When TaNiGe2Si2 [F222, orthorhombic] is calculated with PET-OMat-S (machine-learned potential), the minimum optical phonon frequency ω_min at the Γ point (imaginary modes negative) is -78.24 1/cm. We ran r2SCAN meta-GGA on A15 V3Ge [Pm-3n, cubic] (-4.5% (001) biaxial strain) and found that its density of states within about 0.2 eV of the Fermi energy is 0.935 states/eV per atom, its elastic strain energy is 59.15 meV per atom and its average of the two in-plane principal stresses (tension taken as positive) is -18.10 GPa. When Cs5RbFe2O5 [Cm, monoclinic] is calculated with PBE+U, the unit cell dimension a is 7.620 Å, the lattice constant b is 12.46 Å, the unit-cell edge length c is 7.479 Å and the lattice parameter β (conventional cell) is 97.80 °. When BaSrW2O8 [I-4, tetragonal] (+2.25% (001) biaxial strain) is calculated with HSE06 hybrid DFT, the calculated minimum direct band gap is 5.910 eV. When IrNi3Si8 [P4/mmm, tetragonal] is calculated with MACE-MPA-0 (machine-learned potential), the E_f is -0.39 eV per atom. We ran MS2 on SbGa2PAs2 [Imm2] (remark: doubtful: it includes the strain energy of another functional's geometry) and found that its E_f is 0.04 eV per atom. When ZrCo2 [Fd-3m] is calculated with SevenNet-0 (machine-learned potential), the bulk modulus is 167 GPa. Measurements on it find a bulk modulus of 153 GPa. We ran LDA (VWN) on cubic CsPbF3 (-0.75% (001) biaxial strain) and found that its calculated minimum direct band gap is 2.459 eV. We ran GGA-PBE on an isolated sheet of Mo2ZrSe6 (remark: doubtful: it includes the strain energy of another functional's geometry) and found that its E_f is -0.76 eV per atom. When Ba2SnTiO6 [P4/mmm, tetragonal] (-2% (001) biaxial strain) is calculated with PET-MAD-S 1.6 (machine-learned potential), the elastic strain energy is 11.64 meV per atom and the average of the two in-plane principal stresses (tension taken as positive) is -7.162 GPa. We ran GGA-PBEsol on NbSiC2 [P6_3mc, hexagonal] and found that its unit cell dimension a is 3.182 Å, its unit-cell edge length c is 11.06 Å, its mass per unit volume is 4.964 g cm⁻³ and its average nearest-neighbor distance is 1.953 Å. When Na2SnBr3I3 [Fmm2, orthorhombic] is calculated with HSEsol, the calculated bandgap energy is 1.36 eV. We ran GGA-PBEsol on PbFCl-type ZrOS and found that its unit cell dimension a is 3.569 Å, its unit-cell edge length c is 6.329 Å, its mass per unit volume is 5.737 g cm⁻³ and its average nearest-neighbor distance is 2.357 Å. In the lab, ZrOS (cubic, P213) shows a density of 4.87 g/cm³. We ran Stillinger-Weber (force field) on CdHgZn3S5 [R3m, rhombohedral] and found that its volume is 21.7 A^3/atom. We ran optB88-vdW on an isolated sheet of HfNI (biaxially strained in plane by -1%) and found that its valence band maximum below the vacuum level is 5.15 eV. When La2LuAlO6 [C2/m, monoclinic] (uniaxial strain ∥ [001]: +0.8%) is calculated with HSE06@PBE, the calculated bandgap energy is 5.90 eV.